amorphous InGaZnO4, O atom (bonded to 2 In, 1 Ga and 1 Zn; to 1 In, 1 Ga and 1 Zn without the defect; 3.55 Å from the defect) at an O vacancy holding one H (charge +1; as H on metal; the missing O was bonded to 1 In and 3 Zn; nearest metals Zn at 1.9 Å, Zn at 2.0 Å, In at 2.0 Å, Zn at 2.8 Å and Zn at 3.3 Å) by HSE06 on r2SCAN geometries (remark: such values missed their lab check; a learned potential made the glass; includes a lasting rearrangement of the glass) → C_Q(¹⁷O) -3.32 MHz
amorphous indium gallium zinc oxide with an atomic ratio of In:Ga:Zn = 1:3:6, O atom (bonded to 1 Ga and 3 Zn; 3.36 Å from the defect) at an O vacancy holding one H (charge -1; as H on metal; the missing O was bonded to 2 Ga and 2 Zn; nearest metals Ga at 1.3 Å, Zn at 1.8 Å, Zn at 2.0 Å, Zn at 3.1 Å and Ga at 3.6 Å) by r²SCAN (remark: such values missed their lab check; a learned potential made the glass; metals trap two of the electrons, and in HSE06 such forms are almost never as stable as charge +1; includes a lasting rearrangement of the glass) → C_Q(¹⁷O) 2.53 MHz, asymmetry ηQ of the quadrupole coupling tensor 0.75
amorphous indium gallium zinc oxide with an atomic ratio of In:Ga:Zn = 3:1:1, O atom (neighbours In at 2.01 Å (which has 5 O), In at 2.07 Å (5 O), In at 2.08 Å (6 O); 2.83 Å from the defect) at an O vacancy (charge 0; the missing O was bonded to 3 In; nearest metals In at 1.7 Å, In at 1.8 Å, In at 2.2 Å, In at 3.2 Å and Ga at 3.6 Å) by LAK on r2SCAN geometries (remark: such values missed their lab check; a learned potential made the glass) → C_Q(¹⁷O) 4.08 MHz, asymmetry ηQ of the quadrupole coupling tensor 0.76
amorphous indium gallium zinc oxide with an atomic ratio of In:Ga:Zn = 2:1:2, O atom (bonded to 3 In; 2.98 Å from the defect) at interstitial H (charge -1; as H on metal; nearest metals Zn at 1.8 Å, In at 1.8 Å, Zn at 3.0 Å, Ga at 3.0 Å and In at 3.0 Å) by r²SCAN (remark: such values missed their lab check; a learned potential made the glass; usually not the lowest form at this charge; includes a lasting rearrangement of the glass) → C_Q(¹⁷O) 4.63 MHz, asymmetry ηQ of the quadrupole coupling tensor 0.37
amorphous indium gallium zinc oxide with an atomic ratio of In:Ga:Zn = 3:1:2, O atom (bonded to 4 In; 2.64 Å from the defect) at interstitial H (charge -1; as H on metal; nearest metals In at 1.8 Å, In at 2.0 Å, In at 2.8 Å, In at 3.0 Å and In at 3.4 Å) by HSE06 on r2SCAN geometries (remark: such values missed their lab check; a learned potential made the glass; usually not the lowest form at this charge; includes a lasting rearrangement of the glass) → C_Q(¹⁷O) -1.13 MHz
amorphous In-Ga mixed oxide with a molar In-to-Ga ratio of 1:1, O atom (bonded to 2 In and 1 Ga; to 3 In and 1 Ga without the defect; 2.64 Å from the defect) at an O vacancy (charge +2; the missing O was bonded to 3 In and 1 Ga; nearest metals In at 2.2 Å, Ga at 2.3 Å, In at 2.5 Å, In at 2.6 Å and Ga at 3.8 Å) by LAK on r2SCAN geometries (remark: such values missed their lab check; a learned potential made the glass) → C_Q(¹⁷O) 4.42 MHz
amorphous indium gallium zinc oxide with an atomic ratio of In:Ga:Zn = 4:1:1, O atom (bonded to 3 In and 1 Zn at 1.95 to 2.26 Å), undefected host, quenched structure no. 3 by LAK on r2SCAN geometries (remark: such values missed their lab check; a learned potential made the glass) → C_Q(¹⁷O) -1.87 MHz
amorphous Ga-Zn mixed oxide with a molar Ga-to-Zn ratio of 1:1, O atom (bonded to 1 Ga and 3 Zn; 2.77 Å from the defect) at an O vacancy (charge 0; the missing O was bonded to 1 Ga and 3 Zn; nearest metals Ga at 1.6 Å, Zn at 1.8 Å, Zn at 2.5 Å, Zn at 2.7 Å and Ga at 3.6 Å) by r²SCAN (remark: such values missed their lab check; a learned potential made the glass) → C_Q(¹⁷O) 1.97 MHz, asymmetry ηQ of the quadrupole coupling tensor 0.55
amorphous indium gallium zinc oxide with an atomic ratio of In:Ga:Zn = 2:1:1, O atom (bonded to 3 In and 1 Ga; 2.61 Å from the defect) at an O vacancy holding one H (charge +1; as H on metal; the missing O was bonded to 2 In, 1 Ga and 1 Zn; nearest metals In at 2.1 Å, Zn at 2.2 Å, In at 2.2 Å, Ga at 2.5 Å and Zn at 3.0 Å) by r²SCAN (remark: such values missed their lab check; a learned potential made the glass; the sign means little, as η is near 1) → C_Q(¹⁷O) 1.10 MHz, asymmetry ηQ of the quadrupole coupling tensor 0.97
amorphous In-Ga-Zn oxide (In:Ga:Zn = 1:2:1), O atom (bonded to 1 In and 2 Ga; 3.16 Å from the defect) at interstitial H (charge +1; as a hydroxyl; nearest metals Zn at 2.3 Å, Ga at 2.5 Å, In at 2.7 Å, Zn at 2.8 Å and Ga at 3.0 Å) by r²SCAN (remark: such values missed their lab check; a learned potential made the glass; includes a lasting rearrangement of the glass) → C_Q(¹⁷O) 6.13 MHz, asymmetry ηQ of the quadrupole coupling tensor 0.17
amorphous In-Ga-Zn oxide (In:Ga:Zn = 4:2:3), O atom (bonded to 2 In and 1 Zn; 2.97 Å from the defect) at an O vacancy (charge 0; the missing O was bonded to 1 In, 1 Ga and 1 Zn; nearest metals Ga at 1.5 Å, Zn at 1.6 Å, In at 2.1 Å, In at 3.2 Å and In at 3.4 Å) by HSE06 on r2SCAN geometries (remark: such values missed their lab check; a learned potential made the glass) → C_Q(¹⁷O) 3.51 MHz
amorphous indium gallium zinc oxide with an atomic ratio of In:Ga:Zn = 2:3:1, O atom (bonded to 2 In and 1 Ga; 3.61 Å from the defect) at interstitial H (charge +1; as a hydroxyl; nearest metals Ga at 2.4 Å, Ga at 2.7 Å, In at 2.7 Å, Zn at 2.8 Å and Ga at 2.9 Å) by r²SCAN (remark: such values missed their lab check; a learned potential made the glass) → C_Q(¹⁷O) 4.71 MHz, asymmetry ηQ of the quadrupole coupling tensor 0.37